{"formula": "O interstitial near the o-Hf0.5Zr0.5O2(100)/a-SiO2 interface", "case": "0.1 Å into the orthorhombic Hf0.5Zr0.5O2 from interface 1, bonded to 2 Hf + 1 Zr at charge +1, bonded to 1 Hf + 1 Si + 1 Zr at charge -2", "xc": "r²SCAN", "remark": "one site in one model; shallow levels aren't counted; the defect moves or rebonds away from this site", "most stable charge state for E_F at the valence band maximum of orthorhombic Hf0.5Zr0.5O2 [e]": 1, "lowest-energy charge state with the Fermi level at the conduction-band minimum of orthorhombic Hf0.5Zr0.5O2 [e]": -2}
{"formula": "H interstitial near the o-Hf0.5Zr0.5O2(100)/a-Al2O3 interface", "case": "distance to interface 1 = 3.5 Å, in a-Al2O3, CN(O) = 1 at q = +1, CN(Al) = 2 at q = -1", "xc": "r²SCAN", "remark": "one site in one model; shallow levels aren't counted; its depth differs with its charge", "most stable charge state for E_F at the valence band maximum of orthorhombic Hf0.5Zr0.5O2 [e]": 1, "lowest-energy charge state with the Fermi level at the conduction-band minimum of orthorhombic Hf0.5Zr0.5O2 [e]": -1}